Computed values

- NbTi2Cr2N5 (No. 107), neutral titanium monovacancy (site 1 of 2), 50-atom cell: PBEsol+DMFT (remark: not the ground state) largest persistent d-electron local moment in the paramagnet 2.748 Bohr magnetons, largest instantaneous d-shell magnetic moment 3.016 Bohr magnetons
- WC-type MoN: PBEsol+DMFT largest persistent d-electron local moment in the paramagnet 0.060 Bohr magnetons, largest instantaneous d-shell magnetic moment 1.698 Bohr magnetons
- Ba2Nb5O9 (P4/mmm), Hf substituting for Nb (4-fold site), 20% Hf: PBEsol+DMFT largest persistent d-electron local moment in the paramagnet 0.194 Bohr magnetons, largest instantaneous d-shell magnetic moment 1.552 Bohr magnetons
- AlCoFe4 (No. 123), (110) surface plane, 7.9 Å film: PBEsol+DMFT largest persistent d-electron local moment in the paramagnet 2.459 Bohr magnetons, largest instantaneous d-shell magnetic moment 2.721 Bohr magnetons
- chalcopyrite GaAgSe2, molybdenum atom occupying a gallium lattice site, 1 in 10: PBEsol+DMFT largest persistent d-electron local moment in the paramagnet 1.007 Bohr magnetons, largest instantaneous d-shell magnetic moment 1.756 Bohr magnetons
- PdFeP (No. 129), (100) surface plane, 10.8 Å film: PBEsol+DMFT largest persistent d-electron local moment in the paramagnet 1.786 Bohr magnetons, largest instantaneous d-shell magnetic moment 2.297 Bohr magnetons, quasiparticle mass enhancement factor m*/m_b 2.943
- W2Nb2CN3 (No. 156): PBEsol+DMFT largest persistent d-electron local moment in the paramagnet 0.068 Bohr magnetons, largest instantaneous d-shell magnetic moment 1.621 Bohr magnetons
- CoIr (No. 166), (10-11) surface plane, 9.1 Å film: PBEsol+DMFT largest persistent d-electron local moment in the paramagnet 0.947 Bohr magnetons, largest instantaneous d-shell magnetic moment 1.689 Bohr magnetons, quasiparticle mass enhancement factor m*/m_b 2.031
- AlCuPtMn (No. 216): PBEsol+DMFT largest persistent d-electron local moment in the paramagnet 3.552 Bohr magnetons, largest instantaneous d-shell magnetic moment 3.697 Bohr magnetons
- CuAgCo2 (No. 139): PBEsol+DMFT largest persistent d-electron local moment in the paramagnet 1.520 Bohr magnetons, largest instantaneous d-shell magnetic moment 1.816 Bohr magnetons
- MoTa2 (No. 12): PBEsol+DMFT largest persistent d-electron local moment in the paramagnet 0.056 Bohr magnetons, largest instantaneous d-shell magnetic moment 1.715 Bohr magnetons, quasiparticle mass enhancement factor m*/m_b 1.023
- Mn2B (I4/mcm), O substituting for B, 25% O: PBEsol+DMFT largest persistent d-electron local moment in the paramagnet 0.620 Bohr magnetons, largest instantaneous d-shell magnetic moment 2.123 Bohr magnetons
- Co7Fe (No. 187): PBEsol+DMFT largest persistent d-electron local moment in the paramagnet 1.611 Bohr magnetons, largest instantaneous d-shell magnetic moment 2.325 Bohr magnetons
- Co9Ir (No. 187), palladium atom occupying a cobalt lattice site (site 1 of 5), 11.1% Pd: PBEsol+DMFT largest persistent d-electron local moment in the paramagnet 1.071 Bohr magnetons, largest instantaneous d-shell magnetic moment 1.697 Bohr magnetons
- Nb4HfN5 (No. 87), (100) surface plane, 3.5 Å film: PBEsol+DMFT largest persistent d-electron local moment in the paramagnet 0.067 Bohr magnetons, largest instantaneous d-shell magnetic moment 1.565 Bohr magnetons, quasiparticle mass enhancement factor m*/m_b 1.058
- FeMoBaP2 (No. 119), (100) surface plane, 3.9 Å film: PBEsol+DMFT largest persistent d-electron local moment in the paramagnet 1.990 Bohr magnetons, largest instantaneous d-shell magnetic moment 2.344 Bohr magnetons
- ordered W0.75Mo0.25Ge0.5Si1.5 (No. 12), neutral tungsten on the germanium site, 36-atom cell: PBEsol+DMFT largest persistent d-electron local moment in the paramagnet 0.046 Bohr magnetons, largest instantaneous d-shell magnetic moment 1.670 Bohr magnetons
- Cu4TiMg (No. 123), neutral magnesium on the titanium site, 24-atom cell: PBEsol+DMFT largest persistent d-electron local moment in the paramagnet 0.390 Bohr magnetons, largest instantaneous d-shell magnetic moment 1.700 Bohr magnetons
- D019 PtCo3 (No. 194), neutral boron in an interstitial position, 24-atom cell: PBEsol+DMFT largest persistent d-electron local moment in the paramagnet 0.895 Bohr magnetons, largest instantaneous d-shell magnetic moment 1.666 Bohr magnetons
- VZr3HfN5 (No. 107), (110) surface plane, 9.0 Å film: PBEsol+DMFT (remark: not the ground state) largest persistent d-electron local moment in the paramagnet 2.459 Bohr magnetons, largest instantaneous d-shell magnetic moment 2.717 Bohr magnetons
- chalcopyrite AlAgS2, ruthenium atom occupying an aluminum lattice site, 1 in 10: PBEsol+DMFT largest persistent d-electron local moment in the paramagnet 0.826 Bohr magnetons, largest instantaneous d-shell magnetic moment 1.519 Bohr magnetons
- Sn6Mn6Sc (No. 191), germanium atom occupying a tin lattice site (site 3 of 3), 1 in 18: PBEsol+DMFT largest persistent d-electron local moment in the paramagnet 2.313 Bohr magnetons, largest instantaneous d-shell magnetic moment 2.846 Bohr magnetons
- chalcopyrite InAgSe2 (No. 122), molybdenum atom occupying an indium lattice site, 1 in 8: PBEsol+DMFT largest persistent d-electron local moment in the paramagnet 1.410 Bohr magnetons, largest instantaneous d-shell magnetic moment 2.049 Bohr magnetons
- VWTa2S8 (No. 156), neutral sulfur monovacancy (site 1 of 8), 36-atom cell: PBEsol+DMFT largest persistent d-electron local moment in the paramagnet 0.601 Bohr magnetons, largest instantaneous d-shell magnetic moment 1.847 Bohr magnetons